| Crystal | Space group | System | Functional | Remark | Result |
|---|---|---|---|---|---|
| K2 Se4 Tl1 V1(001) surface | I4̄2m, No. 121 | 7.6-Å-thick slab | PBEsol | - | specific surface energy 0.20 J/m^2 |
| CaVF5 | C2/c | - | HISS | - | calculated max. energy gap near EF 5.047 eV; calculated electronic gap between occupied and empty levels 5.047 eV; largest on-site spin moment 1.640 μB |
| Cu2 Mg1 S2 Si1 Te2 | Fmm2, No. 42 | - | PBEsol | doubtful | static relative permittivity 11.9 |
| MgY4AuZn2 | R-3m | In substituting for Mg, 1 in 4 | r2SCAN | - | density of states within about 0.4 eV of the Fermi energy 0.677 states/eV per atom |
| Hf1 K2 Li2 Se4 | C2/m, No. 12 | - | mBEEF | - | calculated max. energy gap near EF 1.491 eV; calculated electronic gap between occupied and empty levels 1.491 eV |
| MoFe2Al | Fm-3m | (110) surface, 4.1 Å film | LDA | not the ground state | magnetic moment 0.23 μB per atom |
| Br2 Cl4 Cs2 Ir1 | I4/mmm, No. 139 | - | rMS-RPBEl | doubtful: it includes the strain energy of another functional's geometry | formation energy from the elements -1.04 eV atom⁻¹ |
| calcium tin oxide (CaSnO₃) | Pnma, No. 62 | P dopant on an O site (next to 2 Ca and 2 Sn), substitution level 1/24 | r2SCAN | - | ΔE_sub 7.03 eV |